Calculated properties

Crystal	Symmetry	Theory	Result
SrIr3B2	P6/mmm	r2SCAN meta-GGA	d_NN(Ir–B) 2.20 angstrom; shortest Sr–Sr distance 2.93 angstrom
monoclinic Cs₂Rh₂NpS₆ (cesium rhodium neptunium sulfide)	No. 12	r²SCAN+rVV10	electron effective mass m* 2.50 m_e
orthorhombic Pd₈Ga₂Te (palladium gallium telluride)	No. 71	r2SCAN meta-GGA	Pd 4d partial density of states at the Fermi level per eV per Pd atom 0.29; Ga 4s partial density of states at the Fermi level per eV per Ga atom 0.064; Ga 4p partial density of states at the Fermi level per eV per Ga atom 0.28; Te 5s partial density of states at the Fermi level per eV per Te atom 0.049; Te 5p partial density of states at the Fermi level per eV per Te atom 0.63
rhombohedral CsLiIn₂Cl₈ (cesium lithium indium chloride)	No. 148	r²SCAN+rVV10	mean Bader charge on cesium atoms 0.89 e; mean Bader charge on lithium atoms 0.92 e; mean Bader charge on indium atoms 1.67 e; mean Bader charge on chlorine atoms -0.64 e
rhombohedral La₃Pt₈Cu intermetallic	No. 160	r2SCAN meta-GGA	mean ε2 over 800–2500 nm (interband only, no Drude term) 37
triclinic C₂₂H₃₄MnN₆O₁₂	No. 2	r²SCAN+rVV10	conduction-band effective mass at 17° from [110] 3.9 m_e; electron effective mass at 18° from the normal to the ab plane 7.2 m_e
monoclinic Ba₄Ta₂O₉ (barium tantalum oxide)	No. 15	r2SCAN meta-GGA	number of electrons in occupied 5p states per Ba atom 5.9; barium 5p band centre (filled states only, valence band top at zero) -10.58 eV; number of electrons in occupied 5d states per Ta atom 2.5; tantalum 5d band centre (filled states only, valence band top at zero) -3.04 eV; number of electrons in occupied 2p states per O atom 5.1; oxygen 2p band centre (filled states only, valence band top at zero) -1.70 eV
tetragonal ScMg₂Rh₅P₂ (scandium magnesium rhodium phosphide)	No. 127	r2SCAN meta-GGA	real permittivity ε′ at 633 nm -0.87; optical dielectric constant (imaginary part, 633 nm) 14
trigonal Ag₂RhBr₆ (silver rhodium bromide)	No. 162	r²SCAN+rVV10	formation energy per atom -0.43 eV atom⁻¹
monoclinic La₄Ni₃C₅ (lanthanum nickel carbide)	No. 12	r2SCAN meta-GGA	mean Bader charge on lanthanum atoms 1.47 e; mean Bader charge on nickel atoms -0.16 e; mean Bader charge on carbon atoms -1.08 e
orthorhombic Tl₂CuHgBr₅ (thallium copper mercury bromide)	No. 36	r²SCAN+rVV10	formation energy per atom -0.68 eV atom⁻¹
cubic LiTiPdGa intermetallic	No. 216	r2SCAN meta-GGA	elastic stiffness C11 170 GPa; elastic stiffness C12 107 GPa; elastic stiffness C44 111 GPa
RaSrPb2O6	Pmc21	r2SCAN meta-GGA	calculated E_gap 0.61 eV
Al2O3	P21/c	r2SCAN meta-GGA	electron effective mass m* 0.41 m_e
Cu6SnGe	Pmm2	r2SCAN meta-GGA	DOS at E_F with SOC 0.25 per eV per atom
monoclinic NaBiO₂ (sodium bismuth oxide)	No. 15	r2SCAN meta-GGA	compression modulus 48 GPa